First-principles data

Calculations on a fluorine-on-oxygen substitution in trigonal Fr3Lu(PO4)2 in P-3m1 (Wyckoff 2d, x = 1/3, y = 2/3, z = 0.87) with r2SCAN with HSE06 band edges yield a zero-phonon line for hole capture in charge state -1 of 3.76 eV, a relaxation energy E_rel (hole capture, initial charge -1) of 1.44 eV, an average phonon energy for hole capture in charge state -1 of 76 meV, a lower limit of the Huang-Rhys parameter for hole capture at q = -1 of 19.1, a classical barrier height Eb for nonradiative h⁺ capture at q = -1 of 0.93 eV and an emission peak energy for radiative hole capture in charge state -1 of 2.32 eV.